Calculated properties

compound  system  functional  remark  isotropic hyperfine constant a(²⁹Si) [MHz]  ²⁹Si anisotropic HFCC A_aniso (A∥ = A_iso + 2A_aniso) [MHz]
4H-carborundum  sulfur at the carbon position paired with a fluorine interstitial defect, 4H polytype, charge 0, spin 1/2, on the hexagonal site of C, about Cs symmetry, nucleus: Si with 4 C at 1.87 to 1.89 Å, 3.12 Å from the atom with the most spin, mean of 2 alike  hybrid DFT (HSE06)  probably depends on the cell's size; rough, as it's sensitive to the k-mesh; the isotropic part lacks core polarization  -22.1  -1.40